Task: estimate the r²SCAN+rVV10 result for a single W atom adsorbed on a free-standing 2H-WSe<sub>2</sub> monolayer at +4% biaxial strain.
Answer: most stable charge with Fermi level in mid gap 0.00 e

Task: estimate the hybrid DFT (HSE06) result for an adatom of K on free-standing monolayer GaSe.
Answer: most stable charge with Fermi level in mid gap 1 e, highest stable charge 1 e and lowest stable charge -1 e

Task: estimate the rev-vdW-DF2 result for a neighbouring Nb_W + C_S defect pair in a free-standing 2H-WS<sub>2</sub> monolayer.
Answer: most stable charge with Fermi level in mid gap -1 e

Task: estimate the dielectric-dependent range-separated hybrid r²SCAN result for a single F adatom on a free-standing 2H-MoS<sub>2</sub> monolayer biaxially strained by −2% (compressive).
Answer: most stable charge with Fermi level in mid gap 0.00 e, highest stable charge 1 e and lowest stable charge -1 e

Q: What does r²SCAN+rVV10 give for Te on S's site in free-standing monolayer MoSSe (Janus 2H)?
A: The most stable charge with Fermi level in mid gap is 0.00 e.